| crystal | space group | system | method | remark | result |
|---|---|---|---|---|---|
| InGaZnO4 quenched into the amorphous state at 270 K ps⁻¹ | - | O atom (neighbours Zn at 1.90 Å (which has 4 O), Zn at 1.95 Å (4 O), In at 2.09 Å (5 O), Zn at 2.09 Å (5 O); 3.29 Å from the defect) at an O vacancy (charge 0; the missing O was bonded to 1 In, 1 Ga and 1 Zn; nearest metals Ga at 1.6 Å, In at 2.4 Å, Zn at 2.5 Å, Zn at 2.8 Å and In at 3.0 Å) | r2SCAN meta-GGA | such values missed their lab check; a learned potential made the glass; it may ionize in a larger cell | ¹⁷O quadrupolar coupling constant C_Q -2.54 MHz; electric field gradient asymmetry parameter 0.52 |
| dried amorphous SiO2, with strained, exposed Si and 1.4 free OH per nm² | - | F atom (in FN; bonded to N; accepting an H bond from O) of reacted NF3 (split into FNO (with O from the slab, with no bond to the surface) and 2 × F (on Si)), coverage 0.69 per nm² | r2SCAN ΔSCF on r2SCAN+rVV10 geometries | not checked against measurements; one small patch, and a learned potential made the glass; the surface is metastable, as it has a lower form; other products may be lower; less sure, as electrons probably drifted into a level that the hole pulls down | F 1s core-level shift with respect to N-bound F in gaseous NF3 -4.51 eV; final-state component ΔE_final of the F 1s shift from F bonded to N in NF3 gas -2.24 eV |
| In2O3 (Ia-3) with Sb on 3.12% of the In sites (9.5×10²⁰ cm⁻³) | - | periodic array of neutral dopants, site beside 6 O, at the undoped r2SCAN lattice, site symmetry -3, no spin-orbit coupling | TASK on r2SCAN geometries | the same calculation in HSE06 missed its lab check; another form is close in energy, and other methods may prefer it; its carriers just fill a band of the ordered array, and might be free in a random alloy | calculated bandgap shift upon doping, measured between the host-like band edges -0.240 eV |
| cubic tantalum mononitride | Fm-3m | pure shear stress on the (001) plane in the [110] direction | r2SCAN meta-GGA | in r2SCAN the structure is unstable, or nearly so, even before it's strained | true shear stress at a shear strain of 35% 23.0 GPa; true shear stress at a shear strain of 38.5% 25.9 GPa; true shear stress at a shear strain of 40.2% 26.6 GPa; true shear stress at a shear strain of 42% 26.7 GPa; true shear stress at a shear strain of 42.9% 26.4 GPa; true shear stress at a shear strain of 43.8% 25.1 GPa |
| the gas-phase dissociative electron attachment e⁻ + SeHCl → SeCl⁻ + H | - | - | r2SCAN-D4//ωB97X-D3(BJ) | not checked against measurements | thermochemical onset at 0 K 0.60 eV |
| wurtzite Al0.75Sc0.25N:Zn (12.5% of cation sites) with compensating N vacancies (4.17% of N sites) | - | no applied stress, one SQS realization with cell contents Al30Sc12Zn6N46, uniformly poled (one domain) | HSE06 hybrid DFT | not checked against measurements | piezoelectric constant e33 2.28 C/m2; piezoelectric constant e31 -0.55 C/m2; piezoelectric constant e15 -0.23 C/m2; effective thin-film piezoelectric coefficient e31,f -1.81 C/m2 |
| TiO2 | P42/mnm | cleavage on the (110) plane, rutile-type structure, cut between atomic planes 0.71 Å apart, with O outermost on both sides | r2SCAN meta-GGA | on a k-mesh that may miss the band edges | calculated Eg with the two halves rigidly pulled apart by 0.15 Å 2.21 eV; calculated Eg with the two halves rigidly pulled apart by 0.3 Å 2.19 eV; calculated Eg with the two halves rigidly pulled apart by 0.45 Å 2.15 eV; calculated Eg with the two halves rigidly pulled apart by 0.6 Å 2.11 eV; calculated Eg with the two halves rigidly pulled apart by 0.8 Å 2.04 eV; calculated Eg with the two halves rigidly pulled apart by 1.05 Å 1.88 eV |
| L11 CuPt | - | - | DFT (PBEsol) | - | unit-cell parameter a referred to hexagonal axes 2.700 Å; c (hexagonal axes) 12.736 Å |